First-principles data

formula, space group, system, functional, result
Ga2In2STe3, R3m, -, LDA, density of states within about 0.4 eV of the Fermi energy 0.384 states/eV per atom
Al3RhRu2, P4/mmm, "silver atom occupying a rhodium lattice site, substitution level 1/4", r2SCAN+rVV10, density of states within about 0.4 eV of the Fermi energy 0.481 states/eV per atom
tetragonal MnN, -, "copper atom occupying a manganese lattice site, substitution level 1/16", r2SCAN+rVV10, density of states within about 0.4 eV of the Fermi energy 0.289 states/eV per atom; spin polarization near E_F -1.03 %; total spin magnetic moment of the cell 4.494 μB; maximum local spin moment 3.440 μB
CuMn5S8, F-43m, "neutral S vacancy (next to 1 Cu and 3 Mn), 28-atom cell", HSE06, density of states within about 0.4 eV of the Fermi energy 0.231 states/eV per atom; spin polarization near E_F 99.11 %; total spin magnetic moment of the cell 22 μB; maximum local spin moment 3.886 μB
InZn2Y2, P4/mbm, "lutetium atom occupying an yttrium lattice site, substitution level 1/12", HSE03, density of states within about 0.4 eV of the Fermi energy 0.595 states/eV per atom
Zr2Si, I4/mcm, "lead atom occupying a silicon lattice site, substitution level 1/8", HSE06, density of states within about 0.4 eV of the Fermi energy 0.392 states/eV per atom
Ti2TaMo6, C2/m, "neutral Mo vacancy (14-fold site), 27-atom cell", r2SCAN+rVV10, density of states within about 0.4 eV of the Fermi energy 0.913 states/eV per atom
Al8PdTi2, P4/mmm, -, GGA-PBEsol, density of states within about 0.4 eV of the Fermi energy 0.496 states/eV per atom
Sr3Ga8, C2/m, "Sn substituting for Ga (site 2 of 4), 1 in 24", GGA-PBEsol, density of states within about 0.4 eV of the Fermi energy 0.367 states/eV per atom
PdCa2, P31m, -, r²SCAN, density of states within about 0.4 eV of the Fermi energy 0.461 states/eV per atom
Ti2MoWAg6Al6, Fmmm, -, r²SCAN, density of states within about 0.4 eV of the Fermi energy 0.641 states/eV per atom
Ir3Ni7, C2/m, -, r2SCAN+SOC, density of states within about 0.4 eV of the Fermi energy 1.542 states/eV per atom